Electrons in MgSO4 (Cmcm) was studied in HSE06 + SOC, where its absolute Seebeck coefficient S(T = 900 K) at doping level N = 1e+18 cm⁻³ equals -545 μV/K, its absolute Seebeck coefficient S(T = 900 K) at doping level N = 1e+19 cm⁻³ equals -348 μV/K and its absolute Seebeck coefficient S(T = 900 K) at doping level N = 1e+20 cm⁻³ equals -164 μV/K.
Within r2SCAN + SOC, n-type conduction in C8H10CdK2N2 (C2/c) is found to have an absolute Seebeck coefficient S(T = 900 K) at doping level N = 1e+18 cm⁻³ of -769 μV/K, an absolute Seebeck coefficient S(T = 900 K) at doping level N = 1e+19 cm⁻³ of -571 μV/K, an absolute Seebeck coefficient S(T = 900 K) at doping level N = 1e+20 cm⁻³ of -373 μV/K and an absolute Seebeck coefficient S(T = 900 K) at doping level N = 1e+21 cm⁻³ of -178 μV/K.
Within r2SCAN + SOC, free holes in hafnium cobalt arsenide (HfCoAs) (Pnma) (remark: The undoped crystal's own electrons and holes change the coefficient by 10 μV/K or more up to 10²¹ per cm³ at 300 K, up to 10²¹ at 600 K and up to 10²¹ at 900 K, and the second set's often at heavier doping and lower temperature too. Those values, of which some even have their sign reversed, hang on the overlap, and on giving electrons and holes the same relaxation time. r2SCAN can close a real gap. HSE06 gives these bands no gap) is found to have an absolute Seebeck coefficient S(T = 900 K) at doping level N = 1e+18 cm⁻³ of -44 μV/K, an absolute Seebeck coefficient S(T = 900 K) at doping level N = 1e+19 cm⁻³ of -43 μV/K, an absolute Seebeck coefficient S(T = 900 K) at doping level N = 1e+20 cm⁻³ of -38 μV/K and an absolute Seebeck coefficient S(T = 900 K) at doping level N = 1e+21 cm⁻³ of 18 μV/K.
Within r2SCAN + SOC, n-type conduction in Zn4B6O13 (I-43m) is found to have an absolute Seebeck coefficient S(T = 900 K) at doping level N = 1e+18 cm⁻³ of -581 μV/K, an absolute Seebeck coefficient S(T = 900 K) at doping level N = 1e+19 cm⁻³ of -384 μV/K, an absolute Seebeck coefficient S(T = 900 K) at doping level N = 1e+20 cm⁻³ of -196 μV/K and an absolute Seebeck coefficient S(T = 900 K) at doping level N = 1e+21 cm⁻³ of -57 μV/K.
Within HSE06 + SOC, free holes in Zn2SnGeN4 (Pmn2_1) is found to have an absolute Seebeck coefficient S(T = 900 K) at doping level N = 1e+18 cm⁻³ of 718 μV/K, an absolute Seebeck coefficient S(T = 900 K) at doping level N = 1e+19 cm⁻³ of 520 μV/K, an absolute Seebeck coefficient S(T = 900 K) at doping level N = 1e+20 cm⁻³ of 328 μV/K and an absolute Seebeck coefficient S(T = 900 K) at doping level N = 1e+21 cm⁻³ of 173 μV/K.
Within HSE06 + SOC, electrons in Ag2InAlTe4 (I-4) is found to have an absolute Seebeck coefficient S(T = 900 K) at doping level N = 1e+18 cm⁻³ of -402 μV/K, an absolute Seebeck coefficient S(T = 900 K) at doping level N = 1e+19 cm⁻³ of -222 μV/K and an absolute Seebeck coefficient S(T = 900 K) at doping level N = 1e+20 cm⁻³ of -124 μV/K.
Holes in Pb2O(SO4) (C2/m) was studied in r2SCAN + SOC, where its absolute Seebeck coefficient S(T = 900 K) at doping level N = 1e+18 cm⁻³ equals 809 μV/K, its absolute Seebeck coefficient S(T = 900 K) at doping level N = 1e+19 cm⁻³ equals 611 μV/K, its absolute Seebeck coefficient S(T = 900 K) at doping level N = 1e+20 cm⁻³ equals 413 μV/K and its absolute Seebeck coefficient S(T = 900 K) at doping level N = 1e+21 cm⁻³ equals 215 μV/K.
Free holes in aragonite-type PrBO3 was studied in HSE06, where its absolute Seebeck coefficient S(T = 900 K) at doping level N = 1e+18 cm⁻³ equals 759 μV/K, its absolute Seebeck coefficient S(T = 900 K) at doping level N = 1e+19 cm⁻³ equals 561 μV/K, its absolute Seebeck coefficient S(T = 900 K) at doping level N = 1e+20 cm⁻³ equals 363 μV/K and its absolute Seebeck coefficient S(T = 900 K) at doping level N = 1e+21 cm⁻³ equals 173 μV/K.
Free holes in rubidium cadmium oxide (Rb2CdO2) (Pbcn) was studied in HSE06 + SOC (remark: The holes are so heavy that they may hop rather than move in bands, which the calculation assumes), where its absolute Seebeck coefficient S(T = 900 K) at doping level N = 1e+18 cm⁻³ equals 870 μV/K, its absolute Seebeck coefficient S(T = 900 K) at doping level N = 1e+19 cm⁻³ equals 672 μV/K, its absolute Seebeck coefficient S(T = 900 K) at doping level N = 1e+20 cm⁻³ equals 474 μV/K and its absolute Seebeck coefficient S(T = 900 K) at doping level N = 1e+21 cm⁻³ equals 276 μV/K.
Within r2SCAN + SOC, electrons in LaAsS (Pnma) (remark: The undoped crystal's own electrons and holes change the coefficient by 10 μV/K or more up to 10¹⁸ per cm³ at 300 K, up to 10¹⁹ at 600 K and up to 10²⁰ at 900 K, and the second set's often at heavier doping and lower temperature too. Those values hang on the gap, and on giving electrons and holes the same relaxation time. r2SCAN usually makes a gap too narrow. HSE06 gives these bands a gap of 0.11 eV) is found to have an absolute Seebeck coefficient S(T = 900 K) at doping level N = 1e+18 cm⁻³ of -56 μV/K, an absolute Seebeck coefficient S(T = 900 K) at doping level N = 1e+19 cm⁻³ of -81 μV/K and an absolute Seebeck coefficient S(T = 900 K) at doping level N = 1e+20 cm⁻³ of -117 μV/K.
N-type conduction in SrZr(PO4)2 (P-1) was studied in HSE06 + SOC (remark: The electrons are so heavy that they may hop rather than move in bands, which the calculation assumes), where its absolute Seebeck coefficient S(T = 900 K) at doping level N = 1e+18 cm⁻³ equals -808 μV/K, its absolute Seebeck coefficient S(T = 900 K) at doping level N = 1e+19 cm⁻³ equals -610 μV/K, its absolute Seebeck coefficient S(T = 900 K) at doping level N = 1e+20 cm⁻³ equals -411 μV/K and its absolute Seebeck coefficient S(T = 900 K) at doping level N = 1e+21 cm⁻³ equals -211 μV/K.
Free holes in Cu2GaBSe4 (I-4) was studied in r2SCAN + SOC, where its absolute Seebeck coefficient S(T = 900 K) at doping level N = 1e+18 cm⁻³ equals 734 μV/K, its absolute Seebeck coefficient S(T = 900 K) at doping level N = 1e+19 cm⁻³ equals 539 μV/K, its absolute Seebeck coefficient S(T = 900 K) at doping level N = 1e+20 cm⁻³ equals 345 μV/K and its absolute Seebeck coefficient S(T = 900 K) at doping level N = 1e+21 cm⁻³ equals 170 μV/K.
Within r2SCAN + SOC, n-type conduction in BaZr(AsO4)2 (C2/m) is found to have an absolute Seebeck coefficient S(T = 900 K) at doping level N = 1e+18 cm⁻³ of -668 μV/K, an absolute Seebeck coefficient S(T = 900 K) at doping level N = 1e+19 cm⁻³ of -470 μV/K, an absolute Seebeck coefficient S(T = 900 K) at doping level N = 1e+20 cm⁻³ of -272 μV/K and an absolute Seebeck coefficient S(T = 900 K) at doping level N = 1e+21 cm⁻³ of -88 μV/K.
Free holes in Ge3Si13 (P1) was studied in r2SCAN + SOC (remark: The undoped crystal's own electrons and holes change the coefficient by 10 μV/K or more up to 10¹⁹ per cm³ at 900 K, and the second set's often at heavier doping and lower temperature too. Those values hang on the gap, and on giving electrons and holes the same relaxation time. r2SCAN usually makes a gap too narrow. HSE06 gives these bands a gap of 1.06 eV), where its absolute Seebeck coefficient S(T = 900 K) at doping level N = 1e+18 cm⁻³ equals 173 μV/K, its absolute Seebeck coefficient S(T = 900 K) at doping level N = 1e+19 cm⁻³ equals 421 μV/K, its absolute Seebeck coefficient S(T = 900 K) at doping level N = 1e+20 cm⁻³ equals 250 μV/K and its absolute Seebeck coefficient S(T = 900 K) at doping level N = 1e+21 cm⁻³ equals 85 μV/K.
Within r2SCAN + SOC, n-type conduction in Ca2(SO3)(SO4) (P-1) is found to have an absolute Seebeck coefficient S(T = 900 K) at doping level N = 1e+18 cm⁻³ of -760 μV/K, an absolute Seebeck coefficient S(T = 900 K) at doping level N = 1e+19 cm⁻³ of -562 μV/K, an absolute Seebeck coefficient S(T = 900 K) at doping level N = 1e+20 cm⁻³ of -364 μV/K and an absolute Seebeck coefficient S(T = 900 K) at doping level N = 1e+21 cm⁻³ of -170 μV/K.
Free holes in naldrettite (Pd2Sb) was studied in r2SCAN + SOC (remark: The undoped crystal's own electrons and holes change the coefficient by 10 μV/K or more up to 10²¹ per cm³ at 300 K, up to 10²¹ at 600 K and up to 10²¹ at 900 K, and the second set's often at heavier doping and lower temperature too. Those values, of which some even have their sign reversed, hang on the overlap, and on giving electrons and holes the same relaxation time. HSE06 gives these bands no gap), where its absolute Seebeck coefficient S(T = 900 K) at doping level N = 1e+18 cm⁻³ equals 7 μV/K, its absolute Seebeck coefficient S(T = 900 K) at doping level N = 1e+19 cm⁻³ equals 7 μV/K, its absolute Seebeck coefficient S(T = 900 K) at doping level N = 1e+20 cm⁻³ equals 7 μV/K and its absolute Seebeck coefficient S(T = 900 K) at doping level N = 1e+21 cm⁻³ equals 13 μV/K.